DFT results

Task: estimate the r²SCAN (VASP, relaxed) result for substitutional Sb on Si site 1 of plane 5, with 4 Si nearest neighbors, in sample 14 of an amorphous Ti0.50Si0.50 contact to Si.
Answer: segregation energy from the bulk -0.12 eV, shift of the electron barrier -0.694 eV and volume added by the dopant 9.07 Å³

Q: What does LDA (CP2K, on a learned potential's structure, mesh ang: 28, transmission mesh ang: 130) give for a Σ9(221) grain boundary in Rh with B in hole 1 and N in hole 2 and S in hole 3?
A: The specific resistance is 0.85 fΩ m².

Task: estimate the r²SCAN result for a substitutional phosphorus dopant at the a-Ti0.50(Si,Ge)0.50-on-Si0.5Ge0.5 contact (wide sample 10, atomic layer 3, Si site 1, neighbouring atoms: 1 Ge and 3 Si).
Answer: volume added by the dopant -0.811 Å³, energy left once the dopant is taken out 0.00080 eV and volume change left once the dopant is taken out, in size 0.15 Å³

Q: What does HSE give for an elementary sulfur diffusion step from O past Si(IV) to S occupying the O position in noncrystalline SiO2 (structural model A, site 144, Si-O-Si bridges of 174° and 131°)?
A: The formation energy relative to the atom in crystalline Si is 2.41 eV, the energy change in the hop is -2.36 eV and the migration barrier is 0.11 eV.

Task: estimate the kinetic Monte Carlo on r²SCAN (VASP) result for the O adlayer formed by exposing a monolayer of Pt on Ir(111) to 100 langmuir of O2 at 300 K.
Answer: oxygen coverage 0.00 ML

Task: estimate the HSE06 (CP2K, on relaxed structures, force limit: 0.5) result for the Si⁰ → Si³⁺ → O diffusion pathway of Ga at the Si(110)/SiO2 interface (model E, entry 2, Si–Si = 2.30 Å, Si–O–Si = 121°, charge state +1).
Answer: formation energy relative to the atom in crystalline Si and a host with the same charge -0.78 eV

Task: estimate the HSE06 + SOC result for Ga for Si in the film (site 13, with 6 Ti and 1 Si as neighbours) at a contact of amorphous Ti0.50Si0.50 on Si, sample 8.
Answer: segregation energy from the bulk -0.89 eV and shift of the electron barrier 0.05 eV

Q: What does the mean of r²SCAN and BEEF-vdW give for atomic oxygen on the Co monolayer supported on Rh/Cu(111) at a strain of +2% (remark: may be unconverged)?
A: The change in work function at 1/4 ML is 0.53 eV.